Computed values

r2SCAN run on Ba3Ti4Ta4O21 in C2/c finished: energy separation ΔE to the next valence band = 0.00 eV